Simulation summary

Q: What does HSE06 hybrid DFT give for AlC2Hf (P4/mmm, tetragonal) (+2.4% [001] uniaxial strain, lateral dimensions fixed)?
A: The density of states within about 0.2 eV of the Fermi energy is 0.514 states/eV per atom, the average electron speed at the Fermi level is 4.687 10⁵ m/s, the strain energy Es is 7.413 meV/atom and the applied uniaxial stress (σ > 0 for tension) is 8.076 GPa.

Q: What does DFT (PBEsol) give for LaPt2Sn (R-3m) (on the lattice of LaPt2Ga)?
A: The density of states within about 0.2 eV of the Fermi energy is 0.571 states/eV per atom, the average electron speed at the Fermi level is 6.096 10⁵ m/s, the free-carrier plasma energy averaged over all directions is 5.837 eV, the in-plane Drude plasma frequency is 6.398 eV, the unscreened plasma frequency along c is 4.510 eV and the ⟨ρλ⟩ (orientational average) is 10.46 10⁻¹⁶ Ω m².

Q: What does DFT-LDA give for Ag2InTa (P2/m, monoclinic)?
A: The density of states within about 0.2 eV of the Fermi energy is 0.540 states/eV per atom and the average electron speed at the Fermi level is 4.267 10⁵ m/s.

Q: What does r2SCAN meta-GGA give for CoSi2Zr2 (Immm, orthorhombic)?
A: The density of states within about 0.2 eV of the Fermi energy is 0.550 states/eV per atom.

Q: What does mBEEF give for AlBaF6 (Fm-3m, cubic)?
A: The density of states within about 0.2 eV of the Fermi energy is 1.870 states/eV per atom.

Task: estimate the r2SCAN meta-GGA result for As4Ba3Zn2 (C2/m, monoclinic) (at the lattice parameters of Ba3Zn2P4).
Answer: density of states within about 0.2 eV of the Fermi energy 0.079 states/eV per atom

Task: estimate the rev-vdW-DF2 result for HfN2Sn3Zr4 (Fmmm, orthorhombic) (at the lattice parameters of HfTi3Zr4N2) (remark: doubtful).
Answer: density of states within about 0.2 eV of the Fermi energy 0.509 states/eV per atom

Task: estimate the MS-PBEl result for MnPbSc (P6_3/mmc, hexagonal).
Answer: density of states within about 0.2 eV of the Fermi energy 0.959 states/eV per atom, near-EF spin polarization -51.95 % and maximum site-projected spin moment 3.745 Bohr magnetons

Task: estimate the BEEF-vdW result for CaIr2PSi (I4mm, tetragonal) (at the lattice parameters of CaCo2SiP).
Answer: density of states within about 0.2 eV of the Fermi energy 0.332 states/eV per atom

Q: What does BLYP give for Al4Ru5W (P4/mmm, tetragonal)?
A: The density of states within about 0.2 eV of the Fermi energy is 0.759 states/eV per atom.

Q: What does HSE06 hybrid DFT give for AgTaZn2 (P4mm, tetragonal)?
A: The density of states within about 0.2 eV of the Fermi energy is 0.256 states/eV per atom and the average electron speed at the Fermi level is 8.528 10⁵ m/s.

Task: estimate the HSE06 hybrid DFT result for VWCN (Amm2).
Answer: density of states within about 0.2 eV of the Fermi energy 0.083 states/eV per atom

Task: estimate the DFT (PBEsol) result for Au3La4Li (P4/mmm, tetragonal).
Answer: density of states within about 0.2 eV of the Fermi energy 0.973 states/eV per atom, isotropic shear modulus μ (Hill approximation) 16.00 GPa, aggregate Young's modulus Y (VRH) 43.23 GPa, stiffness matrix element C11 68.63 GPa, stiffness matrix element C12 44.45 GPa and stiffness matrix element C13 39.89 GPa

Task: estimate the r2SCAN meta-GGA result for BaInPtSn2 (Imm2, orthorhombic) (-0.8% isotropic strain within the (001) plane).
Answer: density of states within about 0.2 eV of the Fermi energy 0.388 states/eV per atom, strain energy Es 1.027 meV/atom and direction-averaged in-plane stress σip (positive for tension) -0.743 GPa

Q: What does HSE06 hybrid DFT give for C2Ga2HfV3 (P3m1, trigonal) (at the lattice parameters of HfV3Al2C2)?
A: The density of states within about 0.2 eV of the Fermi energy is 0.338 states/eV per atom.

Q: What does DFT-LDA give for InMg5Pd (P4/mmm, tetragonal)?
A: The density of states within about 0.2 eV of the Fermi energy is 0.339 states/eV per atom.